When an isolated sheet of In₂ZrSe₃ (P2₁/m) (layer count 1) is calculated with sX-LDA, the valence band maximum below the vacuum level is 4.51 eV. We ran DFT-PBEsol on the (101) surface of Ti₃WNi₂ (P4/mmm) (film thickness 11.7 Å) and found that its surface energy is 2.72 J/m^2. When Na4CdHgSn2Se8 (P-42m) is calculated with DFT-r2SCAN, the me* is 0.23 m₀. We ran DFT-HSE06 on a neutral Hf vacancy (V_Hf) in a sheet of Hf₂TiSe₂Te₄ (27 atoms per supercell) (remark: doubtful: the average over energy may be far from the value at the Fermi level itself, and can even change the other way) and found that its density of states N(E) averaged over approximately EF ± 0.4 eV is 0.107 states/eV per atom.